DFT results

With r2SCAN meta-GGA, we obtain for TaIr (Pmma) a mean interband ε″ (800–2500 nm) of 46.

With r2SCAN meta-GGA, we obtain for tetragonal La2Zn4Ge3Si (P-4m2, no. 115) a mean interband ε″ (800–2500 nm) of 33.

With r2SCAN meta-GGA, we obtain for tetragonal Ca2Zn3Ga4Sn (P-4m2, no. 115) a mean interband ε″ (800–2500 nm) of 23.

With r2SCAN meta-GGA, we obtain for orthorhombic Mn3Ru4Ga (Pmmm, no. 47) a mean interband ε″ (800–2500 nm) of 56.

With r2SCAN meta-GGA, we obtain for orthorhombic TaVCr (Imma, no. 74) a mean interband ε″ (800–2500 nm) of 30.

Calculations on monoclinic Ti2Ga3Al4 (C2/m, no. 12) with r2SCAN meta-GGA yield a mean interband ε″ (800–2500 nm) of 34.

With r2SCAN meta-GGA, we obtain for MgHfZr2N (P4/mmm) a mean interband ε″ (800–2500 nm) of 26.

Calculations on monoclinic Ag6Au3In2 (C2/m, no. 12) with r2SCAN meta-GGA yield a mean interband ε″ (800–2500 nm) of 34.